Calculated properties

When Zn2SnO4 in Imma, orthorhombic is calculated with DFT-r2SCAN, the volume is 11.7 Å3/atom.
We ran PET-OMAD-S+D3(BJ) (machine-learned potential) on Cd3Hg2STe4 in R3m, rhombohedral and found that its volume is 31.2 Å3/atom.